| Formula | Symmetry | Functional | G [GPa] | Young's modulus E [GPa] |
|---|---|---|---|---|
| ZrIrZn | Cmcm, No. 63 | DFT-LDA | 66 | 177 |
| wurtzite beryllium telluride | - | r2SCAN+rVV10 | 43 | 104 |